Calculated properties

## ScTiIr (No. 189), (101̄0)-oriented surface, d_slab = 9.4 Å
GGA-PBEsol results
γ_surf: 2.19 J m-2

## MnFe₄Co (No. 156)
r²SCAN results
lowest ω_opt(Γ) (< 0 if imaginary): 105.8 1/cm

## Sc4O5 (I4/m), (001) surface, 6.5 Å film
GGA-PBEsol results
work function φ: 1.57 eV

## Mo2STe3 (Pmn21), sheet, 2 layers
evGW0@r²SCAN results
calculated Eg^dir: 1.286 eV

## PbSnTe2 (R3m), (11-20) surface, 4.4 Å film
MS2 results
VBM depth below vacuum: 4.91 eV

## Sr₂Ag₂Ge (No. 15), (010)-oriented surface, d_slab = 11.9 Å
r²SCAN results
work function φ: 2.98 eV

## Mg₂Al₃GaGe₂N₈ (No. 8)
r²SCAN results
average volume per atom: 11.3 Å^3/atom

## Mn₂Fe₄PdNi₅ (No. 10), Co_Mn, substitution level 1/4
GGA-PBEsol results
density of electronic states g(E) within roughly 0.4 eV on either side of the Fermi level: 0.993 states/eV per atom
electron spin polarization in an energy window around EF: -7.96 %
net spin magnetization integrated over the cell: 37.64 μ_B
largest local spin magnetic moment μ_spin: 2.971 μ_B

## Y₂ScInN₄ (No. 25), (110)-oriented surface, d_slab = 8.4 Å
HSE results
average distance from each atom to its closest neighbor: 2.216 Å
separation of the film's two opposite outermost atomic planes: 6.662 Å
minimum interatomic distance: 2.044 Å

## Na₂NiVF₇ (No. 74), neutral Vac_F (next to 1 V), 44 atoms per supercell
r²SCAN results
remark: not the ground state
net spin magnetization integrated over the cell: 17 μ_B
largest local spin magnetic moment μ_spin: 2.114 μ_B

## MoAl₂ (No. 63)
HISS results
calculated bandgap energy: 0.00 eV
measured: MoAl2 (phase not stated): band gap 0 eV (metallic, no gap)

## BaLaAgS₃ (No. 11), (010)-oriented surface, d_slab = 4.2 Å
HSE results
calculated Eg^dir: 3.133 eV

## IrSn2 (Fm-3m), (311) surface, 7.7 Å film
r²SCAN results
γ_surf: 1.22 J m-2

## Cs3Li3As2 (R-3m)
WC results
calculated largest spacing between adjacent energy levels near the Fermi level: 1.066 eV
calculated HOMO-LUMO gap: 1.066 eV

## Ca₄AgCuN₂ (No. 38), (010)-oriented surface, d_slab = 3.5 Å
r²SCAN results
average distance from each atom to its closest neighbor: 2.303 Å
separation of the film's two opposite outermost atomic planes: 6.300 Å
minimum interatomic distance: 2.126 Å

## Sr₂Mg₂ZnAu₃Ga₄ (No. 8)
GGA-PBEsol results
density of electronic states g(E) within roughly 0.4 eV on either side of the Fermi level: 0.363 states/eV per atom
mixing enthalpy with respect to P3̄m1 SrMgZn₂Ga₂ and P3̄m1 SrMgAu₂Ga₂: 0.672 meV atom⁻¹

## Zr₂WMoS₈ (No. 25), neutral V_S (next to 1 W and 2 Zr), 24 atoms per supercell
r²SCAN+D3(BJ) results
mean outward displacement of first-shell atoms from the defect site: 0.181 Å
max. displacement of host atoms: 0.410 Å

## La2PbI2 (P-3m1), neutral Pb vacancy, 35-atom cell, from the pure elements
rev-vdW-DF2 results
remark: doubtful: it includes the strain energy of another functional's geometry
formation enthalpy: 2.31 eV

## In₂Ga₃Al₃P₈ (No. 6), Ge_In (site 1 of 2), substitution level 1/4
HSE results
calculated largest spacing between adjacent energy levels near the Fermi level: 1.252 eV
calculated HOMO-LUMO gap: 0.000 eV

## V7Ni (Im-3m)
vdW-DF3-opt2 results
density of electronic states g(E) within roughly 0.4 eV on either side of the Fermi level: 1.371 states/eV per atom

## HfGe (Fm-3m), (001) surface, 5.4 Å film
r²SCAN results
γ_surf: 1.06 J m-2

## Ti₄IrCu (No. 123)
r²SCAN+SOC results
average volume per atom: 15.3 Å^3/atom

## Bi₃GaO₆ (No. 14), (001)-oriented surface, d_slab = 16.2 Å
HSE results
calculated bandgap energy: 2.99 eV

## Rb₂NaNiF₆ (No. 225), (110)-oriented surface, d_slab = 11.8 Å
r²SCAN results
remark: doubtful
largest local spin magnetic moment μ_spin: 2.116 μ_B

## TiFeIrGa (F-43m), (110) surface, 8.4 Å film
vdW-DF2 results
work function φ: 4.89 eV

## TaSn₂ (No. 180), (0001)-oriented surface, d_slab = 9.8 Å
GGA-PBEsol results
γ_surf: 1.43 J m-2

## ScZnIn (No. 189), (101̄0)-oriented surface, d_slab = 19.7 Å
MS1 results
work function φ: 3.93 eV

## MnCo3Ga2 (Cmmm)
r²SCAN+rVV10 results
density of electronic states g(E) within roughly 0.4 eV on either side of the Fermi level: 0.677 states/eV per atom
electron spin polarization in an energy window around EF: -6.77 %
largest local spin magnetic moment μ_spin: 3.354 μ_B

## Fe₄Co₄SiGe₃ (No. 6)
PET-OMat-S (machine-learned potential) results
ΔHf: -0.19 eV atom⁻¹

## Rb₂PdSe₂ (No. 71), neutral Seᵢ, 35 atoms per supercell
HSE results
calculated largest spacing between adjacent energy levels near the Fermi level: 1.933 eV
calculated HOMO-LUMO gap: 1.933 eV

## Zn₆AgTi₇O₂₁ (No. 146), far configuration
PBEsol+U results
remark: doubtful: it includes the strain energy of another functional's geometry
defect–defect interaction energy (negative if attractive): -0.139 eV

## HgTlCl, (100) film, about 9 Å thick (on the ordered crystal's own axes), with F for the outermost Cl
GGA-PBEsol results
electron affinity: 3.54 eV